Computed values

DFT-PBEsol predicts that a (001)-oriented AuAl surface (P4/nmm) (15.8 Å film) has a density of states within about 0.2 eV of the Fermi energy of 0.248 states/eV per atom. DFT (r2SCAN) gives a (10-10)-oriented film of MgIn2As2 (about 10 Å thick (on the ordered crystal's own axes), with Al for the outermost In) (remark: doubtful) a density of states within about 0.2 eV of the Fermi energy of 0.540 states/eV per atom. BLYP gives the (311) surface of Ag (Fm-3m) (15.9 Å film) a density of states within about 0.2 eV of the Fermi energy of 0.279 states/eV per atom. DFT (r2SCAN) predicts that Y6PdBi2 (P-62m) has a density of states within about 0.2 eV of the Fermi energy of 1.332 states/eV per atom. DFT-PBEsol predicts that a (100)-oriented Pd3Se surface (Cmcm) (3.8 Å film) has a density of states within about 0.2 eV of the Fermi energy of 0.742 states/eV per atom. BEEF-vdW predicts that a (100)-oriented Pd2Cu2InSn surface (I4mm) (3.8 Å film) has a density of states within about 0.2 eV of the Fermi energy of 0.419 states/eV per atom. r2SCAN+SOC gives Ba2Rh (P4_2/mnm) a density of states within about 0.2 eV of the Fermi energy of 1.021 states/eV per atom. DFT (LDA) gives a (0001)-oriented Sc6Sn2O surface (P-3m1) (20.4 Å film) a density of states within about 0.2 eV of the Fermi energy of 1.291 states/eV per atom.